First-principles data

1. amorphous InGaZnO4, O atom (bonded to 3 In and 1 Ga; 2.55 Å from the defect) at interstitial H (charge +1; as a hydroxyl; nearest metals In at 2.4 Å, Zn at 2.5 Å, Zn at 2.6 Å, In at 2.6 Å and Ga at 2.7 Å): LAK on r2SCAN geometries (remark: such values missed their lab check; a learned potential made the glass) quadrupole coupling C_Q of ¹⁷O 3.46 MHz
2. amorphous Al2O3 with 7.2 OH per nm², reaction O-H* + MoO2Cl2 → O-MoO2Cl* + HCl at a full inhibitor layer of CF3C2H4SH (bound by CF3C2H4SH + OH* → C3H4SF3* + H2O; 2.7 per nm²), 1.11 nm² cell: r2SCAN+rVV10 (remark: not checked against measurements; one patch of a glass that a learned potential made; the slab has a lower form) reaction energy (from the separated reactants to the adsorbed products) -0.25 eV
3. monoclinic hafnia (space group P2_1/c), S-for-O substitution, charge -1, spin 1/2, on the O site with 3 Hf at a mean 2.08 Å, about C1 symmetry, nucleus: Hf with 7 O at 2.05 to 2.24 Å, 3.31 Å from the atom with the most spin: PBEsol on HSE06 geometries (remark: hardly checked against measurements for such a metal; the orbital term is left out, and may be large; the isotropic part lacks core polarization) isotropic ¹⁷⁷Hf hyperfine coupling a 9.61 MHz, axial ¹⁷⁷Hf hyperfine coupling b (A∥ = a + 2b) -0.89 MHz
4. silicon nitride Si-N hydrolysis (aqueous, H2PO4⁻-assisted, cluster model Si(OH)3-NHSiH3), 3 added explicit waters, c(etchant) = 1 mol/L, along the associative path: r2SCAN-D4/SMD//B3LYP-D4 (remark: this method missed its lab check; ωB97M-V's Si-N barriers are far below those from measured etch rates) Gibbs energy barrier at 25 °C (largest rise from the reactants or any minimum reached first) 47.5 kJ/mol, log10 of the Eyring rate per bond in s⁻¹ (25 °C, 1 mol/L of etchant) 4.5
5. the gas-phase dissociative electron attachment e⁻ + AlH(OSiMe3) → AlH⁻ + OSiMe3: CCSD(T)//ωB97X-D3(BJ) (remark: not checked against measurements) thermochemical threshold energy at 0 K 4.13 eV
6. acetic acid adsorbed on Ru(0001), with a full layer of H in fcc hollows, adsorbed without dissociation, 0.99/nm²: r2SCAN+rVV10 net Bader charge on the adsorbate -0.02 e, work function change on adsorption -0.24 eV
7. the gas-phase reaction cyclo[C(CH3)(SiCl3)CHCHCHCH] → cyclo[C(SiCl3)CHCHCHCH] + CH3: CCSD(T)//PBE0-D3(BJ) (remark: not checked against measurements) reaction enthalpy at 298 K 300.1 kJ/mol
8. decomposition of surface-bound CO2 to surface-bound CO and O on Mo(110) already carrying 10.7 O adatoms per nm², supercell area of 1.12 nm²: harmonic transition-state theory on optB88-vdW//rev-vdW-DF2 (remark: the same calculation in rev-vdW-DF2 missed its lab check on clean surfaces' barriers; the layer has a lower arrangement that the search missed) log10 of the forward rate constant in s⁻¹ (200 °C) 11.7, log10 of the forward rate constant in s⁻¹ (300 °C) 11.9, log10 of the forward rate constant in s⁻¹ (400 °C) 12.1, log10 of the backward rate constant in s⁻¹ (300 °C, per site at unit coverages) -5.0
9. Ir self-adatom on Ir(111) in the presence of 0.25 ML N: RPBE (remark: not checked against measurements; the added element's arrangement is assumed) hopping diffusion barrier in the easiest direction 0.943 eV
10. the gas-phase dissociative ionization e⁻ + SiF(OMe)2 → Si(OMe)2 + F⁺ + 2 e⁻: CCSD(T)//ωB97X-D3(BJ) (remark: not checked against measurements) thermochemical threshold energy at 0 K 21.84 eV
11. amorphous Ga-Zn oxide (Ga:Zn = 2:1), O atom (bonded to 2 Ga and 1 Zn; 2.47 Å from the defect) at an O vacancy holding two H (charge +2; as one H on metal and a hydroxyl; the missing O was bonded to 3 Ga; nearest metals Ga at 1.6 Å, Ga at 2.0 Å, Ga at 2.7 Å, Ga at 3.4 Å and Ga at 3.4 Å): HSE06 on r2SCAN geometries (remark: such values missed their lab check; a learned potential made the glass; includes a lasting rearrangement of the glass) quadrupole coupling C_Q of ¹⁷O 6.01 MHz
12. HN(CH3)2 adsorbed on Si-terminated NiSi2(111): rev-vdW-DF2 shortest bond from adsorbate N to surface Si 2.02 Å, C-N bond length within the adsorbate 1.49 Å
13. amorphous In-Ga-Zn oxide (In:Ga:Zn = 4:2:3), O atom (neighbours Ga at 1.90 Å (which has 3 O), In at 2.07 Å (5 O), In at 2.33 Å (6 O), In at 2.40 Å (5 O); 2.42 Å from the defect) at an O vacancy (charge 0; the missing O was bonded to 2 In and 1 Ga; nearest metals Ga at 1.6 Å, In at 1.8 Å, In at 1.9 Å, In at 3.1 Å and Ga at 3.3 Å): HSE06 on r2SCAN geometries (remark: such values missed their lab check; a learned potential made the glass) quadrupole coupling C_Q of ¹⁷O 4.06 MHz, field-gradient asymmetry η 0.79
14. Si(100)-(2×1):F with one F per dimer atom, etch step (*Si)2(*SiF)Si• + HCl(g) → (*Si)2(*SiF)SiCl + H(g) (the dangling bond taking Cl from HCl), cell area 1.18 nm²: r2SCAN+rVV10 Si-Cl distance at the transition state (a bond that the reaction forms) 2.19 Å, Cl-H distance at the transition state (a bond that the reaction breaks) 1.71 Å, lower bound on the transition state's imaginary frequency 675 cm-1
15. gas-phase dissociative electron attachment e⁻ + ZrH(NHMe)3 → ZrH(NHMe)2 + NHMe⁻: r2SCAN-D4//ωB97X-D3(BJ) (remark: not checked against measurements) thermochemical threshold energy at 0 K 3.62 eV
16. GaN (P63mc) with Cd on 2.08% of the Ga sites (9.2×10²⁰ cm⁻³), periodic array of neutral dopants, at the undoped r2SCAN lattice, no spin-orbit coupling: LAK on r2SCAN geometries (remark: not checked against measurements; the mass is rough, as the band is strongly mixed) band velocity relative to the undoped band's (corrected for the array's band folding, at the Fermi surface) 0.76